First-principles data

According to LDA, WAl3N2 (Imm2) has a density of states within about 0.2 eV of the Fermi level of 0.444 states/eV per atom. At the r²SCAN+D3(BJ) level, LuOBiS₂ (P4/nmm) shows a bulk modulus of 74 GPa.